crystal	case	theory	remark	transition level above valence band of bixbyite In2O3 (+4/+2) [eV]
O vacancy with one extra N atom near the interface between (001)-oriented bixbyite In2O3 and an amorphous Al2O3 overlayer	1.2 Å from interface 1 on the amorphous Al2O3 side	TASK	one site in one model; includes a wider rearrangement of the stack; the same calculation in HSE06 missed its lab check	0.59